{"compound": "Si3N4 (amorphous, surface F: 4.3 nm⁻², surface NH: 4.3 nm⁻²)", "system": "etch step (*N)2(*NH)SiF + HCl(g) → (*N)(*NH)SiClF + *NH (HCl breaking the Si-N back bond (to *N)), cleavage of the 1.80 Å bond of the Si initially coordinated by F at 1.59 Å and N at 1.69, 1.80 and 1.84 Å, cell area 1.16 nm²", "method": "r²SCAN+rVV10", "remark": "one patch of a glass that a learned potential made; one site of one small amorphous model; the surface is metastable, as it has a lower form", "Hirshfeld charge of the reacting Si in the TS [e]": 0.55, "Hirshfeld charge of the reacting Cl in the TS [e]": -0.28, "Hirshfeld charge of the reacting H in the TS [e]": 0.07}
{"compound": "amorphous In-Zn mixed oxide with a molar In-to-Zn ratio of 1:3", "system": "O atom (bonded to 2 In and 2 Zn at 1.92 to 2.10 Å), defect-free, melt-quenched sample 5", "method": "HSE06 on r²SCAN geometries", "remark": "such values missed their lab check; a learned potential made the glass", "¹⁷O quadrupolar coupling constant C_Q [MHz]": 2.03}
{"compound": "interstitial H in amorphous In-Sn-Zn-O with an In:Sn:Zn atomic ratio of 3:1:2", "system": "q = -1, H attached to an O that binds Zn at 1.97 Å, Zn at 2.11 Å and In at 2.28 Å, with the second-nearest O 2.19 Å from H", "method": "r²SCAN", "remark": "a learned potential made the glass; this method's wavenumbers just missed their lab check", "harmonic ν(O-H) [1/cm]": 3693, "r(O–H) [angstrom]": 0.968, "H Bader charge [e]": 0.57}
{"compound": "wurtzite AlN", "space_group": "P63mc", "system": "Ir on Al's site, charge -1, 3 unpaired electrons, no free-carrier scattering, 1e20 defects/cm³, averaged over directions", "method": "r²SCAN + T-matrix and Boltzmann transport", "remark": "this method missed its lab check on dopants that give free carriers; the defect's scattering is probably a little low; leaves out scattering by the defect's spin or reorientation", "lattice thermal conductivity κL at 300 K for a boundary mean free path of 20 nm [W/(m K)]": 28.3, "lattice thermal conductivity κL at 300 K for a boundary mean free path of 100 nm [W/(m K)]": 58.2, "lattice thermal conductivity κL at 300 K for a boundary mean free path of 1000 nm [W/(m K)]": 88.1}
{"compound": "Ru(0001) covered by a quarter monolayer of hcp-hollow O in a (2×2) structure", "system": "band of the skeletal bend at CH bonded to two C and Ru (mixed with the antisymmetric Ru-C stretch of CH bonded to two C and Ru; 3 modes per cell) at the reacting site after the step RuCp2 → C10H9Ru* + H* (RuCp2 dissociates at a C-H bond of a ring), cell area 1.0 nm²", "method": "r²SCAN+rVV10", "remark": "such values missed their lab check in r2SCAN+rVV10; the product may have lower forms", "harmonic frequency ω of the band's lowest-frequency mode [1/cm]": 587, "harmonic vibrational frequency of the band's highest mode [1/cm]": 605}
{"compound": "amorphous Ga-Zn mixed oxide with a molar Ga-to-Zn ratio of 1:2", "system": "H atom (of a hydroxyl; nearest O at 1.037 and 1.50 Å; its O has Ga at 1.88 Å (which has 4 O), Zn at 1.98 Å (4 O)) at interstitial H (charge +1; as a hydroxyl; nearest metals Ga at 2.3 Å, Zn at 2.4 Å, Ga at 2.4 Å, Ga at 2.6 Å and Zn at 2.7 Å)", "method": "HSE06 on r²SCAN geometries", "remark": "such values missed their lab check, which had only other elements; a learned potential made the glass", "²H quadrupole coupling C_Q (eQV_zz/h) [MHz]": 0.120, "asymmetry parameter of the nuclear quadrupole interaction": 0.17}
{"compound": "the aqueous cleavage of the Si-Si bond of SiH(SiH3)(OH)-SiH3 (a cluster model of silicon) by NH2O⁻", "system": "3 further explicit waters, etchant at 1 mol/L, associative path", "method": "ωB97M-V/C-PCM//B3LYP-D4", "remark": "this method missed its lab check", "ΔG of the product complex vs. separated reactants (25 °C) [kJ/mol]": -110.8}
{"compound": "non-crystalline SiO2 layer over a non-crystalline InGaZnO4 underlayer", "system": "Ga vacancy with added 2 H (charge -1; 2.4 Å into the amorphous InGaZnO4 from the interface; nearest its centre are H at 1.3 Å, H at 1.4 Å and O at 1.6 Å) in a stack", "method": "PBEsol on HSE06 geometries", "remark": "atoms' shifts narrowly missed their lab check; one small model of the interface; includes a wider rearrangement of the stack; atoms move off their sites", "change in initial-state In 3d binding energy caused by the defect at one atom 3.5 Å from its centre [eV]": -0.19, "change in initial-state O 1s binding energy caused by the defect at one atom 3.8 Å from its centre [eV]": -0.56, "change in initial-state O 1s binding energy caused by the defect at one atom 3.9 Å from its centre [eV]": 0.05, "change in initial-state In 3d binding energy caused by the defect at one atom 4.0 Å from its centre [eV]": -0.15, "change in initial-state O 1s binding energy caused by the defect at one atom 4.1 Å from its centre [eV]": -0.75, "change in initial-state O 1s binding energy caused by the defect at one atom 4.2 Å from its centre [eV]": 0.43}
{"compound": "hexagonal lanthanum sesquioxide", "system": "barium substitutional on lanthanum", "method": "DD-RSH-CAM", "remark": "this charge state isn't settled", "closest barium–oxygen distance, charge state +3 [angstrom]": 2.45, "barium displacement from the lattice site in the +3 charge state [angstrom]": 0.26}
{"compound": "Ru2Al3", "space_group": "I4/mmm", "system": "vacancy-mediated yttrium diffusion, substitutional on the Al site, paired with V_Al", "method": "r²SCAN", "remark": "this method missed its lab check; an upper bound", "activation energy of diffusion at a fixed vacancy concentration [eV]": 1.40}
{"compound": "pristine GaN (10-10) facet", "system": "F atom (in F3S; bonded to S; F-S 1.67 Å) of reacted SF6 (split into F3S (on N), F (on N) and 2 × F (on Ga)), coverage 1.01 × 10¹⁴ cm⁻²", "method": "r²SCAN ΔSCF on r²SCAN+rVV10 geometries", "remark": "not checked against measurements; other products may be lower", "F 1s XPS chemical shift referenced to the F atom bonded to S in the free SF6 molecule [eV]": -5.11, "F 1s BE shift, initial-state part (reference: F bonded to S in gas-phase SF6) [eV]": -2.53, "F 1s core-level shift minus its initial-state part, relative to F bonded to S in gas-phase SF6 [eV]": -2.58}
{"compound": "Si vacancy near the SiO2/4H-SiC(1-100) interface", "system": "at a depth of 3.8 Å in the 4H-SiC from interface 2, site bound to 4 C", "method": "HISS", "remark": "one site in one model; the defect moves or rebonds away from this site; the same calculation in HSE06 missed its lab check", "effective correlation energy U_eff at charge state +1 [eV]": 0.81, "effective correlation energy U_eff at charge state 0 [eV]": 0.25, "effective correlation energy U_eff at charge state -1 [eV]": 0.43}
{"compound": "Si2Cl6* → SiCl2SiCl3* + Cl* on Br-precovered, Si-terminated Mo3Si(110) (5.9 Br/nm²)", "system": "surface cell area 1.35 nm²", "method": "harmonic transition-state theory on optB88-vdW//rev-vdW-DF2", "remark": "the same calculation in rev-vdW-DF2 missed its lab check on clean surfaces' barriers; DFT didn't follow the whole path; may be too fast, as any rise to the separated fragments isn't counted", "log10 kf(200 °C) in s⁻¹": -1.0, "log10 kf(300 °C) in s⁻¹": 1.3, "log10 kf(400 °C) in s⁻¹": 2.9, "common logarithm of the reaction probability per surface collision from the gas phase at 300 °C, layer blocking not included": -11.1}
{"compound": "amorphous ZrSiO4", "system": "one Ar atom, at one cell's lowest site, centred 1.95 Å from the nearest atom of the undisturbed glass, closest contact Ar to O 2.77 Å", "method": "r²SCAN+rVV10", "remark": "not checked against measurements; a learned potential made the glass; bonds of the glass change", "gas insertion energy E_ins (w.r.t. the free gas, negative for binding) [eV]": 0.33, "ZPE term in the dissolution energy [eV]": 0.02}
{"compound": "zinc telluride", "system": "nitrogen substitutional on tellurium, Td configuration in charge state -1", "method": "PBEsol at r²SCAN's lattice", "average N–Zn bond length (4 bonds of the defect N, 64-site supercell, single k-point) [angstrom]": 1.990}
{"compound": "amorphous In-Zn mixed oxide with a molar In-to-Zn ratio of 1:1", "system": "Zn atom (bonded to 4 O; 2.78 Å from the defect) at interstitial H (charge -1; as a hydroxyl; nearest metals Zn at 2.5 Å, In at 2.6 Å, In at 2.8 Å, Zn at 2.8 Å and In at 3.5 Å)", "method": "LAK on r²SCAN geometries", "remark": "such values missed their lab check; a learned potential made the glass; it may ionize in a larger cell; metals trap two of the electrons, and in HSE06 such forms are almost never as stable as charge +1; includes a lasting rearrangement of the glass", "⁶⁷Zn C_Q [MHz]": -22.6}
{"compound": "Be on Nb's site in amorphous Ni60Nb40", "system": "mean over sites", "method": "RPBE on r²SCAN geometries", "remark": "not checked against measurements; a learned potential made the glass; only 2 sites gave a value", "site-substitution energy against elemental bulk Be and Nb [eV]": 0.69}
{"compound": "gaseous BMe3(OMe2)", "system": "name: (dimethyl ether)trimethylboron", "method": "G0W0@ωB97X-D3(BJ)//ωB97X-D3(BJ)", "remark": "not checked against measurements", "electron binding energy of occupied level 14, numbered downward from the highest with degenerate levels taken together [eV]": 21.3, "electron binding energy of occupied level 15, numbered downward from the highest with degenerate levels taken together [eV]": 22.1, "electron binding energy of occupied level 16, numbered downward from the highest with degenerate levels taken together [eV]": 22.6, "electron binding energy of occupied level 17, numbered downward from the highest with degenerate levels taken together [eV]": 24.3, "electron binding energy of occupied level 18, numbered downward from the highest with degenerate levels taken together [eV]": 33.0}
{"compound": "Ga3AlP4", "space_group": "P-43m", "system": "cerium substitutional on aluminum, ordered alloy", "method": "HSE", "closest cerium–phosphorus distance, charge state 0 [angstrom]": 2.71, "cerium displacement from the lattice site in the 0 charge state [angstrom]": 0.10}
{"compound": "monoclinic HfO2", "space_group": "P21/c", "system": "Pb on Hf's site, charge -1, spin 1/2, about C1 symmetry, nucleus: O with 2 Hf at 2.02 to 2.04 Å and 1 Pb at 2.29 Å, 2.29 Å from the atom with the most spin", "method": "HSE", "remark": "this charge is never the stable one", "¹⁷O A_iso [MHz]": -23.5, "axial component of the ¹⁷O hyperfine tensor, (A∥ − A_iso)/2 [MHz]": -10.2, "¹⁷O CQ [MHz]": 1.28, "nuclear quadrupole coupling asymmetry η": 0.54, "net spin within the atom's Voronoi cell [electrons]": 0.062, "atomic s spin population ρs (PAW sphere) [electrons]": 0.003}
{"compound": "interstitial diffusion of C along the (101) twin boundary of the C54 phase of TiSi2", "system": "taking a as the shortest and c as the longest cell axis", "method": "RPBE", "remark": "not checked against measurements", "activation energy for migration along [010] [eV]": 2.02, "activation energy for migration along [-101] [eV]": 1.94, "lowest-direction migration energy relative to bulk [eV]": 1.11, "migration barrier in the easiest direction minus the bulk's, plus the segregation energy [eV]": 0.10}
{"compound": "NiAl (CsCl-type) Σ7(321)[-111] STGB with Co substituted for Ni", "system": "solute coverage of 3.26 nm⁻²", "method": "PBEsol + Landauer transport", "remark": "the same calculation in r2SCAN missed its lab check on pure metals' clean boundaries; what a magnetic solute adds depends strongly on the functional; the functionals differ on the solute's moment; may not be converged; its magnetic state is unsure", "RA_doped − RA_clean [fΩ m²]": 0.205, "specific resistance [fΩ m²]": 0.914, "mean probability of electron backscattering at the interface [%]": 49.0, "G/A (Landauer) [×10¹⁵ S/m²]": 0.5357}
{"compound": "N2H4 on acac-precovered Mo(321) (1.8 acac/nm²)", "system": "1.67 nm² cell, acac: acetylacetonate", "method": "RPBE//rev-vdW-DF2", "remark": "the same calculation in rev-vdW-DF2 missed its lab check on clean surfaces; the layer has a lower arrangement that the search missed; the clean surface's cell may differ in width", "adsorption energy penalty vs. the clean surface (positive = weaker binding) [eV]": 0.26}
{"compound": "reaction Cu(dmap)2* → Cu(dmap)* + dmap* on Al-terminated θ-CuAl2(001)", "system": "dmap: 1-dimethylamino-2-propoxide", "method": "rev-vdW-DF2", "remark": "this method puts whole depositions too far uphill; a bond is so stretched that an adsorbate may be little more than its pieces", "reaction energy with each species adsorbed separately [eV]": -0.98}
{"compound": "bare amorphous Al2O3 substrate", "system": "Cl atom (in ClH2Si; bonded to Si) of reacted SiH2Cl2 (split into ClH2Si (on O) and Cl (on Al)), coverage 0.90 × 10¹⁴ cm⁻²", "method": "HSE06 ΔSCF on r²SCAN+rVV10 geometries", "remark": "its lab check passed, but had no case like this; one small patch, and a learned potential made the glass; other products may be lower", "BE(Cl 2p3/2) relative to E_vac of the surface prior to adsorption (single-line experimental calibration) [eV]": 205.95}
{"compound": "gaseous MoCl4(thf)2", "system": "name: tetrachlorobis(tetrahydrofuran)molybdenum", "method": "binary-encounter-Bethe (BEB) theory on Hartree-Fock orbitals with an ωB97M-V threshold", "remark": "not checked against measurements; its ionization threshold is unsure", "total electron-impact ionization cross section at 50 eV [Å²]": 36.4, "total electron-impact ionization cross section at 70 eV [Å²]": 38.9, "total electron-impact ionization cross section at 100 eV [Å²]": 38.0, "total electron-impact ionization cross section at 200 eV [Å²]": 30.4, "total electron-impact ionization cross section at 500 eV [Å²]": 17.9, "total electron-impact ionization cross section at 1000 eV [Å²]": 10.9}
{"compound": "Ruddlesden-Popper Sr4Ti3O10 with 2 La for Sr and 2 Na for Sr in 2 formula units", "system": "lowest arrangement found, stress-free, space group Pc, the ideal Ruddlesden-Popper cell's axes a ≤ b", "method": "DFT-LDA", "remark": "not checked against measurements; the Ruddlesden-Popper cell can't hold tilts that may lower it; its symmetry isn't settled; includes local shifts around the defects", "mean polar off-centring of titanium along the a axis [angstrom]": 0.002, "b component of the average Ti polar displacement [angstrom]": 0.002, "average c-axis polar displacement of titanium atoms [angstrom]": 0.036}
{"compound": "4H-polytype SiC(0001) with an OH on every top-layer Si", "system": "reaction O-H* + SiH3(NiPr2) → O-SiH3* + HNiPr2 (first ligand exchange), 0.98 nm² surface cell", "method": "transition-state theory on r²SCAN+rVV10", "remark": "this method missed its lab check on barriers; a higher saddle may lie on the way; a lower path may exist; on the hexagonally stacked one of this polytype's two terraces", "log10 of the rate constant in s⁻¹ from the adsorbed state at 100 °C": 5.1, "log10 of the rate constant in s⁻¹ from the adsorbed state at 200 °C": 6.6, "log10 of the rate constant in s⁻¹ from the adsorbed state at 300 °C": 7.6, "log10 of the rate constant in s⁻¹ from the adsorbed state at 400 °C": 8.3}
{"compound": "amorphous In-Ga-Zn oxide (In:Ga:Zn = 1:3:6)", "system": "O atom (bonded to 1 In, 1 Ga and 2 Zn; 3.94 Å from the defect) at interstitial H (charge -1; as H on metal; nearest metals Zn at 1.7 Å, Zn at 1.7 Å, Zn at 3.1 Å, Zn at 3.1 Å and Zn at 3.3 Å)", "method": "r²SCAN", "remark": "not checked against measurements; a learned potential made the glass; usually not the lowest form at this charge; without the cell's charged background, about 0.2 eV higher per unit of positive charge; with the core hole its sign may differ", "ΔEB(O 1s, initial state) with respect to the pristine-film O average [eV]": 0.12, "defect-induced initial-state shift in the O 1s binding energy of the same atom [eV]": 0.01}
{"compound": "Y atom occupying the B lattice site of a freestanding h-BN single layer", "method": "HSE", "remark": "the electrons may not be bound; the conduction band edge is a weakly bound state; such values missed their lab check", "acceptor level (0/−) below Ec [eV]": 0.92}
{"compound": "OH-terminated α-cristobalite SiO2(101) bearing 4.9 single Si–OH groups per square nanometer", "system": "O atom (in C5HCuF6O2; bonded to C and Cu; one of 2 alike) of the adsorbed product of the step O-H* + Cu(hfac)2 → O-Cu(hfac)* + Hhfac, coverage 0.61 × 10¹⁴ cm⁻²", "method": "r²SCAN on r²SCAN+rVV10 geometries", "remark": "the product may have lower forms", "ground-state Bader charge of O [e]": -1.12, "net Bader charge of the core-ionized oxygen atom, core-hole charge included [e]": -0.69, "Bader electrons gained by the adsorbate upon core-hole creation (overestimates the charge transfer)": 0.29}
{"compound": "wurtzite ZnO", "space_group": "P63mc", "system": "Na on Zn's site next to S on O's site, charge 0, spin 1/2, about C3v symmetry, nucleus: Zn with 4 O at 1.94 to 2.01 Å, 5.04 Å from the atom with the most spin, mean of 3 alike", "method": "PBEsol on HSE06 geometries", "remark": "this charge is never the stable one; not a gapped ground state in this method", "⁶⁷Zn quadrupolar coupling constant CQ [MHz]": 4.79, "net spin within the atom's Voronoi cell [electrons]": 0.006}